[r2SCAN with half a core hole] amorphous oxide with a metal composition of In:Ga:Zn = 1:1:2, O atom (neighbours Ga at 1.83 Å (which has 4 O), Zn at 1.92 Å (4 O), Zn at 1.92 Å (4 O); 3.45 Å from the defect) at an O vacancy (charge +2; the missing O was bonded to 4 Zn; nearest metals Zn at 2.2 Å, Zn at 2.5 Å, Zn at 2.6 Å, Ga at 3.3 Å and Ga at 3.6 Å), smeared by 1 eV, energy axis anchored to the peak position measured for ZnO (remark: such values missed their lab check; a learned potential made the glass): O K-edge absorption onset at a cross section of 0.25 Mb = 532.08 eV, centre of gravity of the oxygen K-edge X-ray absorption spectrum over 528–548 eV = 538.94 eV, X-ray absorption peak energy E_p (O K edge, 1st of 2 peaks) = 536.0 eV, energy position of oxygen K-edge XANES peak 2 of 2 = 546.5 eV
[r2SCAN meta-GGA] amorphous In-Zn oxide (In:Zn = 2:1), O atom (bonded to 2 In and 2 Zn; to 2 In and 1 Zn without the defect; 3.39 Å from the defect) at an O vacancy with one H 3.3 Å away (charge -1; as H on metal; the missing O was bonded to 3 In and 1 Zn; the metals nearest to the vacant site are In at 1.8 Å, In at 1.9 Å, In at 2.0 Å, In at 3.4 Å and In at 3.5 Å) (remark: such values missed their lab check; a learned potential made the glass; metals trap two of the electrons, and in HSE06 such forms are almost never as stable as charge +1): C_Q(¹⁷O) = 2.74 MHz, asymmetry η_Q of the quadrupole coupling tensor = 0.53
[HSE06 on r2SCAN+rVV10 geometries] antipolar orthorhombic Pbca HfO2 with an yttrium cation fraction of 6.25% and a compensating oxygen-vacancy concentration of 1.56% of O sites, epitaxial constraint: polar phase (111), biaxial strain +1%, orientation of lowest energy for this phase, 1 SQS, Hf30Y2O63 (remark: not checked against measurements): HOMO energy relative to the polar Pca2_1 film, anion-aligned = -0.11 eV, conduction band minimum relative to that of the polar Pca21 film (aligned at the anions) = 0.46 eV
[r2SCAN meta-GGA] Al1 Mo3 (Pm-3n, no. 223), vacancy-assisted silver migration, substitutional on the Mo site, paired with a Mo vacancy, chemical potentials limited by the elemental phases or spontaneous vacancy formation, competing compounds neglected (remark: this method missed its lab check; an upper bound; diffusion in real samples may be far faster): activation energy of diffusion with equilibrium vacancies, Mo-rich = 5.73 eV, activation energy of diffusion with equilibrium vacancies, Al-rich = 5.38 eV
[RPBE//rev-vdW-DF2] CoCp(CO)2 adsorbed on Co/Si-terminated CoSi(100) precovered with 15.4 H per nm², simulation cell of 1.56 nm² in the surface plane (remark: the same calculation in rev-vdW-DF2 missed its lab check on clean surfaces): E_ad (negative = bound) = 0.27 eV, ΔΔE_ads vs. clean surface (positive = weaker binding) = 1.06 eV
[r2SCAN meta-GGA] hexagonal gallium nitride, tungsten-on-gallium substitution, charge state +1, 2 unpaired electrons: on-site spring constant k_min of tungsten in the most compliant direction = 20.7 eV/Å², intermediate principal value of the onsite force-constant tensor Φ_ii of the tungsten atom = 26.7 eV/Å², largest eigenvalue of the on-site force-constant matrix of W = 26.7 eV/Å²
[LAK on r2SCAN geometries] Ga2O3 in the amorphous phase, O atom (bonded to 3 Ga; 3.89 Å from the defect) at interstitial H (charge -1; as a hydroxyl; nearest metals Ga at 2.4 Å, Ga at 2.4 Å, Ga at 2.6 Å, Ga at 2.6 Å and Ga at 2.6 Å) (remark: such values missed their lab check; a learned potential made the glass; metals trap two of the electrons; includes a lasting rearrangement of the glass): C_Q(¹⁷O) = 4.65 MHz
[r2SCAN on r2SCAN+rVV10 geometries] vacuum-separated ZrO2 (010) slab containing 6 cation planes and constructed from the non-centrosymmetric orthorhombic structure (space group Pca2_1), polar axis c, 2×1 cell, bare, doped with 2 N for O and 1 O vacancy per 54 Å² cell, dopants in the outermost cation layer (remark: not checked against measurements): solution energy with NH3 consumed and H2O released = 2.578 eV per N, doping-induced change in the vacuum level difference (dopant-side surface minus opposite surface) = -1.06 eV